First-principles data

Q: What does r2SCAN give for rhombohedral Pt4GeTe5 (R-3m)?
A: The formation energy is -0.16 eV/atom.

Task: estimate the MACE-MPA-0+D3(BJ) (machine-learned potential) result for AlInSi2Te6 (P312).
Answer: formation energy -0.23 eV/atom

Q: What does PBEsol give for orthorhombic InAl2PtSr3Sb2 (Amm2)?
A: The formation energy is -0.73 eV/atom.

Q: What does PBEsol give for monoclinic Ba2GeTe4 (P2_1/m)?
A: The formation energy is -1.02 eV/atom.

Q: What does HSE06 give for tetragonal Co4W (I4/m) (remark: doubtful: it includes the strain energy of another functional's geometry)?
A: The formation energy is 0.20 eV/atom.

Q: What does HSE06 give for tetragonal ZrCa2O4 (I4/mmm) (remark: doubtful: it includes the strain energy of another functional's geometry)?
A: The formation energy is -3.20 eV/atom.

Task: estimate the PET-OMat-S (machine-learned potential) result for monoclinic Sn2NiP3 (Cm).
Answer: formation energy -0.10 eV/atom

Q: What does rVV10 give for rhombohedral NbS2H (R3m)?
A: The formation energy is -0.94 eV/atom.

Task: estimate the MACE-MPA-0 (machine-learned potential) result for cubic AlIrZrCa (F-43m).
Answer: formation energy -0.40 eV/atom

Q: What does MACE-MPA-0 (machine-learned potential) give for Co4PtAl5 (P4/mmm)?
A: The formation energy is -0.67 eV/atom.

Q: What does r2SCAN give for TaPt (Pm-3m)?
A: The formation energy is -0.31 eV/atom.

Task: estimate the PET-OMat-S (machine-learned potential) result for tetragonal Ru3PtZr2Si4 (P-4m2).
Answer: formation energy -0.72 eV/atom

Task: estimate the LDA result for rhombohedral Al2Ga5P3Sb4 (R3m) (remark: doubtful: it includes the strain energy of another functional's geometry).
Answer: formation energy -0.20 eV/atom

Q: What does MACE-MPA-0 (machine-learned potential) give for rhombohedral Ga7NP3As3 (R3m)?
A: The formation energy is -0.29 eV/atom.

Q: What does LDA give for Sn3SSeTe (Cm) (remark: doubtful: it includes the strain energy of another functional's geometry)?
A: The formation energy is -0.40 eV/atom.

Q: What does HSE06 give for PbLiSeF (P4/nmm)?
A: The formation energy is -1.54 eV/atom.